At the r²SCAN+rVV10 level, Sr$_2$(CN$_2$)I$_2$ [#12] shows a layer electron affinity of 2.21 eV, a layer thickness between outermost nuclei of 6.42 Å, a layer spacing in the crystal of 8.88 Å and a shortest contact between layers of 4.03 Å.
According to r²SCAN+rVV10, Na2Ge(OH)6 [R-3] has a layer electron affinity of 1.23 eV, a layer thickness between outermost nuclei of 3.53 Å, a layer strain when freed of -0.6 %, a layer spacing in the crystal of 4.42 Å and a shortest contact between layers of 1.97 Å.
According to r²SCAN+rVV10, PdSnSe$_4$ [#12] has a layer electron affinity of 5.24 eV, a layer thickness between outermost nuclei of 3.02 Å, a layer spacing in the crystal of 5.72 Å and a shortest contact between layers of 3.55 Å.
According to r²SCAN+rVV10, Nd$_2$(C$_3$H$_2$O$_6$)$_3$·6H$_2$O [#155] (remark: 4f levels left out) has a layer electron affinity of 1.85 eV, a layer thickness between outermost nuclei of 7.18 Å, a layer strain when freed of -4.1 %, a layer spacing in the crystal of 6.89 Å and a shortest contact between layers of 1.69 Å.